- PtPbO4 (space group I4_1md, tetragonal): TM E_form -0.72 eV/atom
- Nb2HfSi2C5 (space group R3m, rhombohedral): OFR2 DOS within ~0.2 eV of E_F 0.365 states/eV per atom